First-principles data

[HSE06] intermetallic ZrCo2Al (space group I4/mmm, No. 139) (remark: doubtful): atomic volume = 15 A^3/atom
[PET-OMAD-S (machine-learned potential)] In3P2As (space group Pmn21, No. 31): atomic volume = 26 A^3/atom
[PBEsol] Sr2MnSnO6 (strontium manganese tin oxide) (space group I4/m, No. 87): largest local magnetic moment (spin contribution) = 2.500 μB
[revM11] ordered Rb0.5K0.5CuSe (space group P-3m1, No. 164): calculated electronic band gap = 6.0 eV